Computed values

hybrid DFT (HSE06) predicts that an O atom (bonded to 1 Si at 1.59 Å and 2 Hf at 2.13 to 2.47 Å; 1.0 Å into the amorphous SiO2 from the SiO2/HfO2 interface nearest the channel's upper face) in a stack of HfO2/SiO2 on Si(110) (remark: one small model of the interface) has an intrinsic-atomic-orbital (IAO) charge of O (ground state) of -0.87 e.

r2SCAN+rVV10 predicts that Ta-doped 2H-MoSe₂ (P63/mmc) with 3.12% of Mo sites substituted (5.0×10²⁰ cm⁻³) (bulk layered phase, periodic dopants (q = 0), cell fixed to the undoped r2SCAN+rVV10 lattice) (remark: not checked against measurements; rough, as the carriers share unlike valleys) has a mean linear lattice strain if the cell were freed of -0.029 %, a lattice strain along c if the cell were freed of -0.592 %, a lattice strain perpendicular to c if the cell were freed of 0.252 %, a linear lattice strain per dopant density of -0.58 Å³ and a calculated change in the band gap from the dopants' lattice strain alone of -0.034 eV.

RPBE//r2SCAN+rVV10 gives the reaction N-HfCl3* + NH3 + NH3 → N-HfCl2(NH2)* + NH3·HCl (co-reactant's ligand exchange; following N-H* + HfCl4 → N-HfCl3* + HCl; the grafted Hf is bonded to one N and three NH2 of the surface) on (0001) surface of β-Si₃N₄ covered by 6.0 NH₂ and 6.0 NH per nm² (slab model with a 1.50 nm² lateral cell) (remark: r2SCAN+rVV10 missed its lab check on barriers) an activation barrier (from the adsorbed state) of 0.88 eV, a transition-state energy (relative to the separated reactants) of 0.57 eV and a reverse barrier (from an intermediate) of 0.56 eV.

ωB97M-V//PBE0-D3(BJ) predicts that the gas-phase reaction TaF3Cl2 → TaF2Cl2 + F has a bond dissociation enthalpy at 298 K of 544.2 kJ/mol, a Gibbs energy of reaction at 298 K and 1 bar of 501 kJ/mol, a Gibbs energy of reaction at 500 K and 1 bar of 471 kJ/mol and a Gibbs energy of reaction at 700 K and 1 bar of 441 kJ/mol.

transition-state theory on rev-vdW-DF2//r2SCAN+rVV10 predicts that the reaction InMe3 → C3H8In* + H* (by C-H scission, with the H going to the surface's N; InMe3 = trimethylindium) on bare (100) face of TiN (supercell area 1.16 nm², p_gas = 10 Pa) (remark: this method missed its lab check on sticking probabilities; with estimated vibrations) has a log10 of the rate constant of the reaction from the adsorbed state in s⁻¹ (250 °C) of 1.6.

DFT-PBEsol predicts that the band of the antisymmetric Hf-N stretch of N bonded to two C and Hf (mixed with the rock of CH3 bonded to N; 2 modes per cell) at the reacting site after the step Ge-H* + Hf(NMe2)4 → Ge-Hf(NMe2)3* + HNMe2 on (2×1)-reconstructed Ge(100) surface with each dimer atom capped by a single H (computational cell 1.3 nm² in area) (remark: the product may have lower forms) has a mean length of the stretching bonds of 2.002 Å.

r2SCAN + Boltzmann transport predicts that ScNi₂Si₂ (I4/mmm) (remark: this method missed its lab check) has an electron mean free path at 295 K, as ρλ over the phonon-limited resistivity (along a) of 5.46 nm, an electron mean free path at 295 K, as ρλ over the phonon-limited resistivity (along c) of 6.03 nm, a current-weighted electron mean free path at 295 K (along a) of 6.41 nm and a current-weighted electron mean free path at 295 K (along c) of 6.96 nm.

r2SCAN + T-matrix and Boltzmann transport gives Si on Ga's site in zinc-blende GaP (F-43m) (charge +1, no free-carrier scattering, 1e20 defects/cm³) (remark: this method missed its lab check on dopants that give free carriers; the defect's scattering is probably a little low) a lattice thermal conductivity at 200 K of 107 W/(m K), a lattice thermal conductivity at 400 K of 54.5 W/(m K) and a lattice thermal conductivity at 600 K of 35.5 W/(m K).